| crystal | case | theory | remark | harmonic wavenumber (intensity-weighted mean) [cm-1] |
|---|---|---|---|---|
| (101)-oriented alpha-cristobalite SiO₂ with 4.9 Q3 Si-OH surface sites per nm² | band of the antisymmetric C-H stretch of CH3 bonded to N (the lower in wavenumber of 2 such; 6 modes per cell) at the reacting site after the step Hf-O-H* + Hf(NMe2)4 → Hf-O-Hf(NMe2)3* + HNMe2 (earlier: HfCl4 binds at O-H and loses Cl as HCl, then H2O replaces the grafted group's Cl with OH, releasing HCl (three times)), cell covering 1.6 square nanometres | rev-vdW-DF2 | such values missed their lab check in r2SCAN+rVV10; the product may have lower forms | 2897 |